DFT results

Within ωB97M-V/SMD//B3LYP-D4, the H₃PO₄-assisted Si-O hydrolysis step in aqueous etching of SiO₂ (modeled by the Si(OSiH₃)F₂-OSiH₃ cluster) (1 M etchant, 3 more waters treated explicitly, associative channel) (remark: this method missed its lab check; in ωB97M-V/SMD it lies below a neighboring minimum, so is no barrier from that side) is found to have a relative free energy of the second transition structure (H transfer) at 25 °C, with the sum of the isolated reactants set to zero of 43.8 kJ mol⁻¹, a free energy of the H-transfer transition state TS3 relative to the isolated reactants at 25 °C of 45.9 kJ mol⁻¹ and a Gibbs free energy of the fourth transition state (Si-O bond cleavage) relative to the separated reactants at 25 °C of 55.7 kJ mol⁻¹.
the reaction of HBr with Ge(OH)₃–OGe(OH)₃ (model compound for GeO₂) that cleaves the Ge–O linkage in aqueous solution (3 additional explicit water molecules, 1 M preassociated etchant, associative pathway) was studied in r2SCAN-D4/SMD//B3LYP-D4 (remark: this method missed its lab check; in ωB97M-V/SMD it lies below a neighboring minimum, so is no barrier from that side), where its relative free energy of the second transition structure (H transfer) at 25 °C, with the sum of the isolated reactants set to zero equals 12.4 kJ mol⁻¹.